Q: What does HSE06//r2SCAN+rVV10 give for an isolated Ru adatom on single-layer MoTe2 (remark: the same calculation in r2SCAN+rVV10 missed its lab check on barriers; the adatom is metastable, as it's lower once it enters or rearranges the surface; the program warned about an electronic state)?
A: The hopping diffusion barrier E_hop along the lowest-barrier direction is 0.799 eV.

Q: What does hybrid DFT (HSE06) give for the Si(C)–Vac(C) complex in cubic diamond (C) (charge -1, spin 1/2, about C2h symmetry, nucleus: C with 4 C at 1.54 to 1.56 Å, 2.49 Å from the atom with the most spin, mean of 4 alike)?
A: The ¹³C hyperfine tensor eigenvalue with the smallest absolute value is 4.60 MHz, the middle principal component of the carbon-13 HFC tensor (ordered by magnitude) is 4.72 MHz, the A(¹³C) principal value (largest in magnitude) is 9.38 MHz and the core-polarization contribution to the ¹³C isotropic hyperfine coupling constant is -1.59 MHz.

Q: What does harmonic transition-state theory on rev-vdW-DF2 give for splitting of chemisorbed CH2NH into adsorbed CH2N and a hydrogen adatom on Al-terminated NiAl(100) (remark: this method missed its lab check on barriers)?
A: The log10 of the forward rate constant in s⁻¹ at 200 °C is -3.9, the log10 of the forward rate constant in s⁻¹ at 300 °C is -0.8, the log10 of the forward rate constant in s⁻¹ at 400 °C is 1.3, the 300 °C reverse rate constant per site at unit coverages, log10(k/s⁻¹) is 0.7 and the log10 of the reaction probability per gas-surface collision at 300 °C is 0.0.

Q: What does DFT (r2SCAN) give for an O atom (bonded to 2 Ga and 1 Zn; to 2 Ga and 2 Zn without the defect; 2.85 Å from the defect) at interstitial H (charge -1; as a hydroxyl; nearest metals Zn at 2.3 Å, Zn at 2.4 Å, Ga at 2.6 Å, Zn at 2.8 Å and Ga at 3.1 Å) in amorphous In-Ga-Zn-O (In:Ga:Zn = 1:2:1) (remark: such values missed their lab check; a learned potential made the glass; metals trap two of the electrons, and in HSE06 such forms are almost never as stable as charge +1)?
A: The ¹⁷O quadrupolar coupling constant C_Q is 5.32 MHz and the asymmetry parameter η of the electric field gradient tensor is 0.28.

Q: What does HISS give for the Mg(Si)–P(Si) complex in alpha-quartz SiO2 (spin magnetic moments of 1 and 0 μB in charge states +2 and +1, respectively) (remark: it has rearranged away from the named sites; such barriers missed their lab check, and real ones can be far lower)?
A: The classical h⁺ capture barrier (CCD curve crossing, q_initial = +1) is 0.02 eV and the Marcus activation energy for hole capture by the defect in charge state +1 is 0.03 eV.

Task: estimate the DFT (r2SCAN) result for Ta(Ga) in GaAs (spin magnetic moments of 0 and 1 μB in charge states +2 and +1, respectively) (remark: such barriers missed their lab check, and real ones can be far lower).
Answer: activation barrier for capture of an electron at charge +2, Marcus model 1.66 eV, classical h⁺ capture barrier (CCD curve crossing, q_initial = +1) 0.01 eV and Marcus activation energy for hole capture by the defect in charge state +1 0.01 eV

Task: estimate the hybrid DFT (HSE06) result for an O vacancy near the interface of HfO2/SiO2 on Si(110) (1.2 Å into the amorphous SiO2 from interface 1, the upper (110) face of Si against SiO2, at a site bonded to 2 Si) (remark: one site in one model; this method missed its lab check).
Answer: isotropic HFCC (29Si) of the atom with the largest spin population, charge state -1 -536.1 MHz

Task: estimate the rev-vdW-DF2 result for SiHCl2 on NiSi(111) with mixed Ni/Si termination and a Me-amd precoverage of 1.9 per nm² (1.54 nm² cell, Me-amd: N,N'-dimethylacetamidinate) (remark: this method missed its lab check on clean surfaces; the layer rearranges into a higher form than its reference, and a lower one may exist; the search may have missed a lower arrangement of the layer; the clean surface's cell may differ in width).
Answer: coverage-induced change in adsorption energy from the clean surface (positive if weaker) -0.11 eV

Q: What does r2SCAN with half a core hole give for an O atom (neighbours Zn at 1.94 Å (which has 4 O), Zn at 2.00 Å (3 O), Zn at 2.00 Å (4 O), Zn at 2.13 Å (4 O); 2.59 Å from the defect) at an O vacancy (charge 0; the missing O was bonded to 4 Zn; nearest metals Zn at 1.6 Å, Zn at 1.8 Å, Zn at 1.9 Å, Zn at 2.1 Å and Zn at 3.5 Å) in amorphous oxide of In and Zn in the atomic ratio 1:3 (smeared by 1 eV, energy axis anchored to the peak position measured for ZnO) (remark: not checked against measurements; a learned potential made the glass)?
A: The σ_peak (O K-edge absorption, 1st of 4 peaks) is 1.06 Mb, the O K-edge absorption cross section at the 2nd of 4 peaks is 0.86 Mb, the O K-edge absorption cross section at the 3rd of 4 peaks is 0.67 Mb and the O K-edge XAS peak cross-section (peak 4 of 4) is 0.42 Mb.

Task: estimate the rev-vdW-DF2 result for one adsorbed B atom on the bare (110) surface of RuAl (remark: the same calculation in r2SCAN+rVV10 missed its lab check on barriers).
Answer: hopping diffusion barrier E_hop along the lowest-barrier direction 1.691 eV

Task: estimate the LC-ωPBE-D3(BJ)/SMD//B3LYP-D4 result for the wet-etch scission of the Si-N bond in the silicon-rich nitride cluster Si(SiH3)(NH2)2-NHSiH3 by HF (3 extra explicit H2O, [etchant] = 1 M, associative pathway) (remark: this method missed its lab check).
Answer: G(TS1) − G(separated reactants) for Si–F formation at 25 °C 5.5 kJ mol⁻¹

Task: estimate the DFT (r2SCAN) result for an O atom (bonded to 3 In and 1 Ga; 3.59 Å from the defect) at an O vacancy (charge +2; the missing O was bonded to 4 In; nearest metals In at 2.2 Å, In at 2.3 Å, In at 2.3 Å, In at 2.5 Å and In at 3.6 Å) in amorphous In-Ga oxide (In:Ga = 2:1) (remark: such values missed their lab check; a learned potential made the glass).
Answer: ¹⁷O quadrupolar coupling constant C_Q 1.69 MHz and asymmetry parameter η of the electric field gradient tensor 0.73